Calculated properties

An O vacancy adjacent to a substitutional C impurity at the O site in alpha-Al2O3 [R-3c] (charge -1, C1 symmetry, local vibrational mode: the 2nd highest of 2) was studied in DFT (r2SCAN) (remark: its lab check passed, but had no case like this; may lie within the host's longitudinal optical band), where its wave number within the harmonic approximation equals 913 1/cm and its harmonic vibrational wavenumber after ¹²C → ¹³C isotopic substitution of the defect's C equals 890 1/cm. A substitutional W impurity at the Al site in Ru2Al3 [I4/mmm] (most stable of the symmetry-inequivalent sites, chemical-potential limits from the pure elements or the onset of spontaneous vacancies, other compounds neglected) was studied in optB86b-vdW on r²SCAN geometries (remark: not checked against measurements), where its dissolution energy of W from bulk W (Ru-rich) equals -0.16 eV and its dissolution energy of W from bulk W (Al-rich) equals 0.96 eV. Within PBEsol on HSE06 geometries, N on O's site next to Y on Ge's site in alpha-quartz GeO2 [P3121] (charge +1, spin 1/2, about C1 symmetry) (remark: a lower, rearranged state exists) is found to have a net spin magnetization summed over all Ge sites of 0.01 electrons, a net spin magnetization summed over all N sites of 0.63 electrons, a net spin magnetization summed over all O sites of 0.35 electrons and a net spin magnetization summed over all Y sites of 0.01 electrons. Within optB88-vdW//rev-vdW-DF2, an adlayer of atomic Ni on Ni/Si-terminated NiSi(010) (axes b < a < c) (cell cross-section 1.16 nm^2) (remark: not checked against measurements) is found to have a ΔEf per adsorbate at 0.9 nm^-2 vs. Ni(s), mean of -0.39 eV. A substitutional Li impurity at the B site in cubic BAs was studied in DD-RSH-CAM (remark: a charge may not be stable), where its (0/+) level relative to the valence band maximum equals 0.39 eV, its (0/+) level's depth below the conduction band minimum equals 1.40 eV, its (−/0) level relative to the valence band maximum equals 0.43 eV and its (−/0) level's depth below the conduction band minimum equals 1.37 eV. Within DFT (PBEsol), the [11-2]-oriented open step edge on the (111) face of NiSi2 (CaF₂ structure, non-reconstructed, from vicinal (597) with monolayer steps separated by 13.3 Å terraces, complete Si–Ni–Si sandwich on top, step-edge termination with the third lowest PBEsol energy midway between the Si-rich and Ni-rich limits, fewest neighbors on Ni (4), 1 fewer Si per edge repeat than bulk and terraces account for) (remark: rough, as it depends on the slab's thickness; such dipoles came out smaller than the few measured ones) is found to have a step-induced dipole moment μ per edge repeat (μ > 0 lowers the work function) of -0.036 D. Within LAK ΔSCF on r²SCAN geometries, an O atom (neighbours Zn at 1.99 Å (which has 3 O), Zn at 2.01 Å (4 O), In at 2.14 Å (5 O), In at 2.19 Å (6 O); 3.48 Å from the defect) at an O vacancy (charge +2; the missing O was bonded to 2 In and 1 Zn; nearest metals In at 2.1 Å, Zn at 2.2 Å, In at 2.3 Å, Zn at 2.6 Å and Zn at 3.2 Å) in amorphous In-Zn-O with In:Zn = 1:2 (remark: not checked against measurements; a learned potential made the glass; without the cell's charged background, about 0.2 eV higher per unit of positive charge) is found to have an O 1s XPS binding energy shift vs. the mean over O atoms in the defect-free film of 0.38 eV. An In atom (bonded to 6 O; 3.75 Å from the defect) at an O vacancy holding one H (charge +1; as H on metal; the missing O was bonded to 4 In; nearest metals In at 2.0 Å, In at 2.2 Å, In at 2.4 Å, In at 2.6 Å and In at 3.3 Å) in amorphous In-Ga-O with In:Ga = 3:1 was studied in DFT (r2SCAN) (remark: not checked against measurements; a learned potential made the glass; without the cell's charged background, about 0.2 eV higher per unit of positive charge; with the core hole its sign may differ), where its initial-state In 1s core-level shift (CLS) from the mean In binding energy in the defect-free film equals 0.01 eV and its change in the atom's initial-state In 1s binding energy on introducing the defect equals 0.08 eV. the reaction Hf(NH2)CpCl2* → Hf(HCl)Cp(NH)Cl* on Hf/N-terminated HfN(100) was studied in rev-vdW-DF2 (remark: this method missed its lab check; probably too high; no saddle, and the path may rise further; the top lies below the separated reactants or products), where its energy of the highest point on the proposed path relative to the adsorbed reactant equals 2.72 eV. centrosymmetric orthorhombic (Pbcn) HfO2 with Ti dopants on 6.25% of the metal sites (0% biaxial strain relative to the polar phase's (001) plane, lowest-energy orientation for this phase, one Hf30Ti2O64 SQS cell) was studied in DFT (LDA) (remark: not checked against measurements), where its total energy relative to the ferroelectric orthorhombic (Pca2_1) film equals 117.8 meV per formula unit. the silicon nitride wet-etch step in which aqueous HF with HCl breaks the Si-N bond of the model cluster Si(NH2)(OH)2-N(SiH3)2 (3 additional explicit water molecules, 1 M preassociated etchant, associative pathway) was studied in r²SCAN-D4/SMD//B3LYP-D4 (remark: this method missed its lab check; the change with temperature is unreliable; probably overstates the barrier, as another protonated group would leave first; ωB97M-V's Si-N barriers are far below those from measured etch rates), where its log10 of the Eyring rate constant per bond (s⁻¹) at 80 °C and 1 M preassociated etchant equals 9.9. An N atom (in C10H28N5Ta; bonded to 2 C and Ta; N-C 1.45 to 1.46 Å, N-Ta 2.01 Å; one of 3 alike) of reacted Ta(NMe2)5 (split into C10H28N5Ta (on Ir and O) and 2 × H (on Ir)) on Ir(111), with a quarter layer of O in fcc hollows (2×2) (coverage 0.98 per nm²) was studied in RPBE ΔSCF on r²SCAN+rVV10 geometries (remark: not checked against measurements; other products may be lower), where its core-level N 1s binding-energy shift (relative to N bonded to 2 C and Ta in gaseous Ta(NMe2)5, a mean over 5 such atoms, after adding the adsorbate-free surface's work function) equals 0.46 eV.